First-principles data

Calculations on an O atom (bonded to 2 Ga and 1 Zn; 2.80 Å from the defect) at an O vacancy (charge 0; the missing O was bonded to 2 Ga and 1 Zn; nearest metals Ga at 1.6 Å, Ga at 1.6 Å, Zn at 2.3 Å, Ga at 2.9 Å and Ga at 3.2 Å) in amorphous gallium zinc oxide with an atomic Ga:Zn ratio of 5:1 with LAK on r²SCAN geometries (remark: such values missed their lab check; a learned potential made the glass) yield a quadrupole coupling C_Q of ¹⁷O of 4.57 MHz. Calculations on an O atom (bonded to 2 In and 2 Zn; 3.65 Å from the defect) at an O vacancy holding two H (charge 0; as two H on metals; the missing O was bonded to 3 In and 1 Ga; nearest metals Ga at 1.9 Å, In at 2.3 Å, In at 2.4 Å, In at 2.8 Å and Zn at 3.3 Å) in low-density amorphous InGaZnO4 (5.53 g/cm³) with LAK on r²SCAN geometries (remark: such values missed their lab check; a learned potential made the glass; includes a lasting rearrangement of the glass) yield a quadrupole coupling C_Q of ¹⁷O of -1.77 MHz.